formula & space group & system & theory & remark & result \\
\hline
La2Au & Pnnm & on the lattice of La2Ir & r2SCAN & - & average nearest-neighbor distance 2.956 angstrom; mean bond length between the Au site and its 6 nearest neighbours 2.990 angstrom \\
Fe₃GaZn₂ & P6/mmm & using the Fe₃GaSn₂ cell parameters & r2SCAN & - & average nearest-neighbor distance 2.609 angstrom; mean bond length between the Zn site and its 9 nearest neighbours 2.785 angstrom \\
Rb₂SeBr₄ & I4/mmm & +2% equibiaxial strain in (110), other strain components zero & r2SCAN & - & average nearest-neighbor distance 2.896 angstrom; minimum first-shell distance around Se 2.622 angstrom; longest Se–neighbour distance in the first coordination sphere 2.623 angstrom \\
CrNi₃ & Pm3̄m & using the CrIr₃ cell parameters & r2SCAN & - & average nearest-neighbor distance 2.691 angstrom; mean bond length between the Ni site and its 12 nearest neighbours 2.691 angstrom \\
TiSiO₄ & P2/c & using the SnSiO₄ cell parameters & r2SCAN & - & average nearest-neighbor distance 1.834 angstrom; mean bond length between the Ti site and its 6 nearest neighbours 2.019 angstrom \\
Sc₂TeSe₃ & P1 & -4.5% equibiaxial strain in (010), other strain components zero & r2SCAN & - & average nearest-neighbor distance 2.572 angstrom; minimum first-shell distance around Se 2.365 angstrom; longest Se–neighbour distance in the first coordination sphere 2.735 angstrom \\
CaSb₂S₃O & Cm & using the CaIn₂S₃O cell parameters & r2SCAN & - & average nearest-neighbor distance 2.390 angstrom; average Sb-site bond length (first coordination sphere) 2.502 angstrom \\
WHf₃Se₈ & P6̄m2 & using the WHf₃S₈ cell parameters & r2SCAN+rVV10 & - & average nearest-neighbor distance 2.598 angstrom; mean bond length between the Se site and its 3 nearest neighbours 2.599 angstrom \\
WCu & P4/mmm & using the WIr cell parameters & r2SCAN & - & average nearest-neighbor distance 2.757 angstrom; mean bond length between the Cu site and its 12 nearest neighbours 2.761 angstrom \\
MnFeAl₂ & P4/mmm & +2% equibiaxial strain in (100), other strain components zero & PBEsol & - & average nearest-neighbor distance 2.499 angstrom; minimum first-shell distance around Al 2.462 angstrom; longest Al–neighbour distance in the first coordination sphere 2.909 angstrom \\
brookite (TiO₂) & - & ε = +1.6% along [001], all other strain components zero & r2SCAN & - & average nearest-neighbor distance 1.881 angstrom; minimum first-shell distance around O 1.860 angstrom; longest O–neighbour distance in the first coordination sphere 2.092 angstrom \\
NiSi₂ & Fm3̄m & +2.25% equibiaxial strain in (110), other strain components zero & r2SCAN & - & average nearest-neighbor distance 2.358 angstrom; minimum first-shell distance around Si 2.358 angstrom; longest Si–neighbour distance in the first coordination sphere 2.375 angstrom \\
Al₃PAs₂ & P3m1 & ε = +2% along [11̄00], all other strain components zero & r2SCAN & - & average nearest-neighbor distance 2.423 angstrom; minimum first-shell distance around As 2.453 angstrom; longest As–neighbour distance in the first coordination sphere 2.468 angstrom \\
RhCu & P4mm & using the PtCu cell parameters & r2SCAN & - & average nearest-neighbor distance 2.607 angstrom; mean bond length between the Rh site and its 12 nearest neighbours 2.686 angstrom \\
BaIrF₆ & R3̄m & +1.5% equibiaxial strain in (112̄0), other strain components zero & r2SCAN & - & average nearest-neighbor distance 2.053 angstrom; minimum first-shell distance around Ba 2.813 angstrom; longest Ba–neighbour distance in the first coordination sphere 2.921 angstrom \\
Sc₃Zr₂TiCo₆ & Cmmm & +2.4% equibiaxial strain in (001), other strain components zero & r2SCAN & doubtful & average nearest-neighbor distance 2.712 angstrom; minimum first-shell distance around Ti 2.679 angstrom; longest Ti–neighbour distance in the first coordination sphere 2.715 angstrom \\
SrAl₂Te₄ & I422 & -2.25% equibiaxial strain in (001), other strain components zero & r2SCAN & - & average nearest-neighbor distance 2.746 angstrom; minimum first-shell distance around Sr 3.469 angstrom; longest Sr–neighbour distance in the first coordination sphere 3.469 angstrom \\
CdZn₃S₃Se & R3m & using the MgZn₃S₃Se cell parameters & r2SCAN & - & average nearest-neighbor distance 2.351 angstrom; mean bond length between the Cd site and its 4 nearest neighbours 2.480 angstrom \\
YRhC₂ & Amm2 & ε = +2% along [010], all other strain components zero & r2SCAN & - & average nearest-neighbor distance 1.880 angstrom; minimum first-shell distance around Rh 2.090 angstrom; longest Rh–neighbour distance in the first coordination sphere 2.150 angstrom \\
PtNi₃ & R3̄m & sheared by +1.5% between the [11̄00] and [0001] axes & r2SCAN & - & average nearest-neighbor distance 2.482 angstrom; minimum first-shell distance around Ni 2.438 angstrom; longest Ni–neighbour distance in the first coordination sphere 2.654 angstrom \\
ε-InSe & - & sheared by +2.25% between the [11̄00] and [0001] axes & HSE06+D3 & - & average nearest-neighbor distance 2.638 angstrom; minimum first-shell distance around In 2.637 angstrom; longest In–neighbour distance in the first coordination sphere 2.788 angstrom \\
Mg₃SnO & Pm3̄m & using the Mg₃GeO cell parameters & r2SCAN & - & average nearest-neighbor distance 2.273 angstrom; mean bond length between the Sn site and its 12 nearest neighbours 2.969 angstrom \\
TiNbWAg & Pmmm & using the TiNbWRu cell parameters & r2SCAN & - & average nearest-neighbor distance 2.718 angstrom; mean bond length between the Ag site and its 8 nearest neighbours 2.733 angstrom \\
NbMoSeTe₃ & P3m1 & +3% equibiaxial strain in (0001), other strain components zero & r2SCAN+rVV10 & - & average nearest-neighbor distance 2.723 angstrom; minimum first-shell distance around Nb 2.629 angstrom; longest Nb–neighbour distance in the first coordination sphere 2.833 angstrom \\
WAl & Pmma & on the lattice of WIr & r2SCAN & - & average nearest-neighbor distance 2.665 angstrom; mean bond length between the Al site and its 12 nearest neighbours 2.763 angstrom \\
FrLiHgS₂ & I4̄m2 & sheared by +2.25% between the [110] and [001] axes & r2SCAN & - & average nearest-neighbor distance 2.796 angstrom; minimum first-shell distance around Hg 2.581 angstrom; longest Hg–neighbour distance in the first coordination sphere 2.581 angstrom \\
HfTi₂AlC₄ & Pmmm & using the HfZr₂AlC₄ cell parameters & r2SCAN & - & average nearest-neighbor distance 2.288 angstrom; mean bond length between the Ti site and its 6 nearest neighbours 2.309 angstrom \\
RhCu₂Al₂ & Cm & using the AgCu₂Al₂ cell parameters & r2SCAN & - & average nearest-neighbor distance 2.535 angstrom; mean bond length between the Rh site and its 12 nearest neighbours 2.723 angstrom \\
NbAgRu & P6₃/mmc & using the NbCuAg cell parameters & r2SCAN & - & average nearest-neighbor distance 2.605 angstrom; mean bond length between the Ru site and its 11 nearest neighbours 2.771 angstrom \\
Ca2BiSbO6 & C2/m & on the lattice of Ca2InSbO6 & HSE06 & - & average nearest-neighbor distance 2.026 angstrom; mean bond length between the Bi site and its 6 nearest neighbours 2.255 angstrom \\
BaSrGe4As4 & P2/m & on the lattice of BaSrGe4P4 & r2SCAN+rVV10 & - & average nearest-neighbor distance 2.657 angstrom; mean bond length between the As site and its 3 nearest neighbours 2.554 angstrom \\
Ba₂ZnCu & P4/mmm & using the Ba₂AuCu cell parameters & r2SCAN & - & average nearest-neighbor distance 3.415 angstrom; mean bond length between the Zn site and its 8 nearest neighbours 3.461 angstrom \\